Computed values

At the r2SCAN+rVV10 level, the reaction SiMe3(NMe2) → SiMe3* + NMe2* (dissociative adsorption) on clean RuO<sub>2</sub>(110) (1.18 nm² cell) (remark: not checked against measurements; r2SCAN+rVV10's magnetism here may be an artefact) shows an adsorption energy prior to reaction, negative for binding of -1.83 eV and a product energy referenced to the separated reactants of -3.30 eV.
According to HSE06 (relaxed in HSE06), N on O's site in amorphous In-Ga-Zn oxide (In:Ga:Zn = 2:1:1) (at an O site originally bonded to Ga at 1.87 Å, In at 2.10 Å, In at 2.25 Å) (remark: a learned potential made the glass; not checked against measurements, and a related check on crystals missed; one site in one model) has a donor level (+/0) below E<sub>c</sub> of 0.51 eV, an acceptor level (0/-) below E<sub>c</sub> of 0.73 eV, a transition level (+/-) above E<sub>v</sub> of 1.76 eV, a donor level (+/0) above E<sub>v</sub> of 1.87 eV and an acceptor level (0/-) above E<sub>v</sub> of 1.66 eV.
According to r2SCAN+rVV10 with PBEsol's Born charges and ε∞, Ga-doped rutile TiO<sub>2</sub> with 2 Ga replacing Ti and 1 O vacancy per 8 formula units (lowest arrangement found, (001) film at 0% biaxial strain, space group Cm, the ideal rutile cell's axes a ≤ b, single domain at 0 K and fixed strain) (remark: this method missed its lab check; functionals disagree on whether it's polar; undoped rutile TiO2 comes out much too soft) has a mean zero-frequency dielectric permittivity ε(0) of 217, a static dielectric constant ε<sub>s</sub> normal to the film plane of 55.2, an ε<sub>a</sub>(0) of 298, a static relative permittivity along the b axis of 298 and a static relative permittivity along the c axis of 55.2.
At the r2SCAN+rVV10//rev-vdW-DF2 level, the decomposition SiHI<sub>2</sub>* → SiI<sub>2</sub>* + H* over Si-terminated IrSi(011), indexed with b < a < c (remark: the same calculation in rev-vdW-DF2 missed its lab check) shows a barrier height from the adsorbed reactant to the transition state of 0.51 eV.
According to PBEsol, Ga-doped wurtzite Zn<sub>0.67</sub>Mg<sub>0.33</sub>O with Ga on 12.5% of cation sites and charge-compensating vacancies on 6.25% of cation sites (stress-free, one quasi-random Zn23Mg16Ga6O48 cell) (remark: not checked against measurements) has a cell parameter a of 3.255 angstrom and a lattice constant c of 5.107 angstrom.
According to RPBE//rev-vdW-DF2, the reaction Ti(N(CH3)2)(Cp)* → Ti(Cp)* + N(CH3)2* on Si-terminated TiSi(210) (axes b < c < a) has a barrier height from the adsorbed reactant to the transition state of 0.81 eV.
According to r2SCAN+rVV10, tetragonal (P42/nmc) Hf0.5Zr0.5O2 with Gd on 12.5% of the cation sites and Ta on 12.5% of the cation sites (stress-free, one quasi-random Hf12Zr12Gd4Ta4O64 cell) (remark: this method missed its lab check; the tetragonal cell is distorted, and is tetragonal only on average) has an average low-frequency dielectric constant at constant strain of 38.5, a lowest principal clamped static permittivity ε^S of 23.5, a middle principal static relative permittivity at fixed strain of 43.6 and a largest principal low-frequency dielectric constant, clamped (fixed strain) of 48.5.
At the harmonic transition-state theory on rev-vdW-DF2 level, the reaction TiCpCl2* + Al(CH3)2Cl2* → Ti(CH3)CpCl2* + Al(CH3)Cl2* on Al-terminated Al3Ti(110) (remark: this method missed its lab check on barriers; only an estimate, as no saddle converged; further bonds break past the saddle) shows a base-10 logarithm of the per-site forward rate constant in s⁻¹ at 200 °C and unit coverages of -8.0, a base-10 logarithm of the per-site forward rate constant in s⁻¹ at 300 °C and unit coverages of -4.6, a base-10 logarithm of the per-site forward rate constant in s⁻¹ at 400 °C and unit coverages of -2.2 and a log10 of the reverse rate constant in s⁻¹ at 300 °C, per site at unit coverages of -1.3.
According to r2SCAN+rVV10, the reaction Si-O + H2 → Si-H + H-O of one molecule with one Si-O bond in carbon-bridged OSG (SiCOH) with bridging CH<sub>2</sub>:O = 1:3 (model Si<sub>32</sub>C<sub>16</sub>O<sub>48</sub>H<sub>32</sub>) (at one 1.63 Å bond picked as typical, with the attacked Si bonded to 4 O, and the leaving O to 2 Si at an angle of 128° to the bond, in the product) (remark: the glass is a bond-switching model) has a Bader charge on Si at the site of attack of 3.13 e, a Bader effective charge of the departing O atom of -1.48 e, an atoms-in-molecules (AIM) net charge of the molecule's attacking hydrogen of -0.67 e and a Bader charge on the transferred H atom of 0.65 e.
At the r2SCAN level, an In atom (bonded to 5 O; to 6 O without the defect; 3.79 Å from the defect) at an O vacancy holding two H (charge +2; as one H on metal and a hydroxyl; the missing O was bonded to 1 In, 1 Ga and 2 Zn; nearest metals Zn at 1.7 Å, Ga at 2.0 Å, Zn at 2.1 Å, In at 3.0 Å and Ga at 3.4 Å) in non-crystalline In–Ga–Zn oxide with [In]:[Ga]:[Zn] = 3:1:2 (remark: such values missed their lab check, which had only other elements; a learned potential made the glass; includes a lasting rearrangement of the glass; the sign means little, as η is near 1) shows a C_Q(¹¹⁵In) of 196 MHz and an EFG asymmetry parameter η of 0.99.
According to r2SCAN, an O atom (bonded to 3 Ga; 2.90 Å from the defect) at an O vacancy holding one H (charge -1; as H on metal; the missing O was bonded to 3 Ga; nearest metals Ga at 1.3 Å, Ga at 1.6 Å, Ga at 2.6 Å, Ga at 3.5 Å and Ga at 3.5 Å) in Ga<sub>2</sub>O<sub>3</sub> in the amorphous phase (remark: such values missed their lab check; a learned potential made the glass; metals trap two of the electrons, and in HSE06 such forms are almost never as stable as charge +1) has a ¹⁷O C_Q of 5.09 MHz and an EFG asymmetry parameter η of 0.35.
At the r2SCAN level, substitutional N at the O site in a-InGaZnO with In:Ga:Zn = 1:1:2 (charge -1, as a nitride ion, with N bonded to Ga at 1.87 Å, Zn at 1.89 Å, Zn at 1.95 Å, Zn at 2.00 Å) (remark: a learned potential made the glass) shows a highest harmonic vibrational frequency of the defect atoms (host fixed) of 696 cm^-1 and a net Bader charge of that nitrogen atom of -1.57 e.
According to r2SCAN, defect complex of an oxygen vacancy and an added hydrogen atom near the a-SiO<sub>2</sub>/a-InGaZnO<sub>4</sub> heterointerface (model 2) (5.7 Å into the amorphous SiO2 from interface 1) (remark: one site in one model; not checked against measurements) has a binding energy (positive if bound) relative to interstitial H 5.0 Å into the amorphous SiO<sub>2</sub>, Fermi level at the CBM of amorphous InGaZnO<sub>4</sub> of -0.03 eV.
At the CCSD(T)//PBE0-D3(BJ) level, the gas-phase reaction PBr3 + H2O → PBr2(OH) + HBr (remark: not checked against measurements) shows a ΔH<sub>rxn</sub> at 298 K of -15.0 kJ/mol.
According to r2SCAN, an O atom (bonded to 1 In, 1 Ga and 1 Zn at 1.82 to 2.16 Å) in non-crystalline In–Ga–Zn oxide with [In]:[Ga]:[Zn] = 1:3:2 (defect-free, quenched sample 3) (remark: such values missed their lab check; a learned potential made the glass) has a ¹⁷O C_Q of 4.84 MHz and an EFG asymmetry parameter η of 0.51.
At the HSE06 on r2SCAN geometries level, Sn_Ga at the (111) CTB in cubic GaSb (F-43m, no. 216) (a rotation twin, charge +1) (remark: not checked against measurements) shows a dopant segregation energy at the site closest to the fault plane, taken from the side of the polar fault with the lower dopant energy, negative values meaning segregation is favored of -0.025 eV.
At the PBE0-D3(BJ)//ωB97X-D3(BJ) level, the gas-phase dissociative electron attachment e⁻ + MeCpH → C6H7 (SMILES [CH2]C1=CC=CC1) + H⁻ (parent molecule: 1-methylcyclopentadiene) (remark: not checked against measurements) shows a reaction threshold energy from thermochemistry at 0 K of 2.70 eV.
According to PBEsol + transition-state theory with r2SCAN vibrations, the Si vacancy on the Si-terminated (010) surface of CrB-type ZrSi (ideal cut, lowest-energy termination) (remark: the same calculation in r2SCAN missed its lab check on pure metals' adatoms) has a log10 D of the defect itself, not weighted by its concentration, in cm²/s at 300 °C across [001] of -21.8, a log10 of the mass-transfer surface diffusivity δ<sub>s</sub>·D<sub>s</sub> in cm^3/s across [001] at 100 °C, stoichiometric composition of -62.3, a log10 of the mass-transfer surface diffusivity δ<sub>s</sub>·D<sub>s</sub> in cm^3/s across [001] at 300 °C, stoichiometric composition of -43.9 and a log10 of the mass-transfer surface diffusivity δ<sub>s</sub>·D<sub>s</sub> in cm^3/s across [001] at 400 °C, stoichiometric composition of -38.8.
According to PBEsol on r2SCAN+rVV10 geometries, a T-phase (P42/nmc) HfO<sub>2</sub> (100) film with 8 layers of metal ions and vacuum on both sides (indexed on a 3.6 × 3.6 × 5.2 Å cell, with 2 H2O taken up on each face per 37 Å² cell) (remark: the same calculation in r2SCAN+rVV10 missed its lab check) has a surface energy (mean of both faces, relative to the crystal and free H2O at 0 K) of 0.08 J/m².
According to LAK on r2SCAN geometries, an O atom (neighbours Zn at 1.87 Å (which has 2 O), Zn at 2.01 Å (4 O), Zn at 2.05 Å (4 O), Zn at 2.12 Å (4 O); 3.01 Å from the defect) at an O vacancy (charge +1; the missing O was bonded to 4 Zn; nearest metals Zn at 1.7 Å, Zn at 1.9 Å, Zn at 2.1 Å, Zn at 2.5 Å and Zn at 3.4 Å) in amorphous Ga-Zn oxide (Ga:Zn = 1:5) (remark: not checked against measurements; a learned potential made the glass; this form is never the stable one in HSE06) has an oxygen-17 isotropic hyperfine coupling (HFC) of -21.5 MHz, a smallest-magnitude principal value of the ¹⁷O hyperfine tensor of -11.8 MHz, a principal ¹⁷O HFCC (middle in magnitude) of -12.2 MHz and a ¹⁷O hyperfine tensor eigenvalue of greatest magnitude of -40.3 MHz.
According to HSE06, Zr-doped wurtzite Zn<sub>0.67</sub>Mg<sub>0.33</sub>O with Zr on 4.17% of cation sites and charge-compensating vacancies on 4.17% of cation sites (stress-free, one quasi-random Zn28Mg16Zr2O48 cell) (remark: the same calculation in r2SCAN+rVV10 missed its lab check) has a high-frequency relative permittivity ε<sub>∞</sub> perpendicular to c of 3.30 and a high-frequency dielectric constant parallel to the c axis of 3.37.
At the r2SCAN+rVV10+SOC level, vanadium on Hf's site in free-standing monolayer 1T-HfS2 (remark: such values missed their lab check) shows an acceptor level (0/-) above E<sub>v</sub> of 0.58 eV, an acceptor level (0/-) below E<sub>c</sub> of 0.98 eV, an ε(0/-1) vs. vacuum of -6.06 eV, a double acceptor level (-/2-) above E<sub>v</sub> of 1.74 eV, a double acceptor level (-/2-) below E<sub>c</sub> of -0.17 eV and an ε(-1/-2) vs. vacuum of -4.91 eV.
According to RPBE on rescaled rev-vdW-DF2 geometries, Cl in place of one Si atom 5.4 Å below the Si-terminated C49-TiSi2(021) surface (axes a < c < b) (remark: the same calculation in rev-vdW-DF2 missed its lab check on pure metals; the real surface would probably be partly covered by its own adatoms) has an E<sub>sub</sub> (Cl from HCl(g) − ½H<sub>2</sub>(g), Si to Si(s)) of 3.21 eV.
According to PW6B95-D3(BJ)//ωB97X-D3(BJ), the gas-phase reaction Hf(CH3CH(CH3)O)4 + SiH3OH → Hf(CH3CH(CH3)O)3(OSiH3) + CH3CH(CH3)OH (second reactant: a molecular model of a lone silanol, in its smallest model; surface modeled: silica) (remark: not checked against measurements; the saddle lies below the separated products) has an activation enthalpy ΔH‡ at 298 K for the singlet pathway from isolated reactants of -40.3 kJ/mol.
At the a collision-limit estimate on ωB97M(2)//PBE0-D3(BJ) level, the gas-phase reaction SiMe3(NMe2) → SiMe3 + NMe2 (remark: not checked against measurements) shows an upper-bound log10 k(p→∞) at 200 °C, with k in s⁻¹ of -25.0, an upper-bound log10 k(p→∞) at 300 °C, with k in s⁻¹ of -17.3 and an upper-bound log10 k(p→∞) at 400 °C, with k in s⁻¹ of -11.8.
According to B3LYP-D4/C-PCM, the intermediate in the aqueous cleavage of the Si-Si bond of SiF-Si under the dimer of a nine-atom cage cut from Si(100) and capped with H (a cluster model of silicon) by HF (3 further explicit waters, etchant at 1 mol/L, associative path; at this point: adduct) has a distance between the central Si and the leaving Si of 2.446 angstrom.
According to PBE0-D3(BJ)//ωB97X-D3(BJ), gaseous Ir(OH)⁺ (quartet, cation of: hydroxoiridium) (remark: the doublet is spin-contaminated, so the true gap may differ much) has an E<sub>elec</sub>(S = 1/2) − E<sub>elec</sub>(S = 3/2) of 0.32 eV.
According to r2SCAN+rVV10//rev-vdW-DF2, the reaction C2H2* → 2 CH* on Ir(111) precovered with 7.8 CH per nm² (1.03 nm² cell) (remark: the same calculation in rev-vdW-DF2 missed its lab check on clean surfaces' barriers; the barrier may be too high, as the path starts above the reactants' lowest state; the clean surface's value is doubtful) has a transition-state destabilization relative to the clean surface, both energies referenced to the gas (positive = less stable) of 1.41 eV.
At the r2SCAN+rVV10 level, the reaction Si-H + NH3 → Si-NH2 + H2 of one molecule with one Si-H bond in amorphous SiCN:H with a hydrogen content of 39 at.% (simulation cell Si<sub>36</sub>N<sub>22</sub>C<sub>28</sub>H<sub>54</sub>) (at one 1.5 Å bond picked for a low transition state, with the attacked Si bonded to 2 H, 1 N and 1 C, and the leaving H to 1 Si) (remark: the glass is a bond-switching model) shows a computed band gap at Γ of the host cell before the molecule is added of 3.94 eV, a computed Γ-point electronic gap of the cell in the initial state (molecule in place, not yet reacted) of 3.85 eV and a computed E<sub>g</sub>(Γ) of the product cell of 3.88 eV.
According to ωB97X-D3(BJ), gaseous TaF4(NH2)⁺ (doublet, cation of: amidotetrafluorotantalum) has a Hirshfeld charge q(Ta) of 1.17 e, a q<sub>Hirshfeld</sub> per F atom of -0.13 e, a Hirshfeld group charge q(NH2) of the amido ligand of 0.37 e, a Hirshfeld ρ<sub>s</sub>(Ta) of 0.03, a Hirshfeld spin population ρ<sub>spin</sub> of each F of 0.02 and a Hirshfeld N<sub>α</sub> − N<sub>β</sub> for the amido ligand of 0.95.
According to HSE06 + Boltzmann transport with a constant mean free path, cubic Sb (Pm-3m, no. 221) (r2SCAN structure) (remark: the same calculation in r2SCAN missed its lab check; without dispersion, so weakly bound layers or chains may lie too far apart; the lattice has imaginary phonons at 295 K in one or more functionals) has an apparent Hall density at T = 295 K based on the magnitude of the average R<sub>H</sub> of 38.9 ×10²² cm⁻³ and a Hall mobility per nm of mean free path at 295 K of 0.225 cm² V⁻¹ s⁻¹.
According to r2SCAN, a near-interface Si dangling bond with three N back-bonds at Si<sub>3</sub>N<sub>4</sub> on both polar faces of Al<sub>0.25</sub>Ga<sub>0.75</sub>N (5.1 Å into the amorphous Si3N4 from interface 2, the N face, (000-1), of Al0.25Ga0.75N against Si3N4, total charge 0, reaction: Si• + HF → Si-F + H) (remark: one path at one site in one model; not checked against measurements) has an energy of the final state with respect to the neutral dangling bond plus free HF of -0.66 eV and an E(separated products) − E(separated reactants) of -0.68 eV.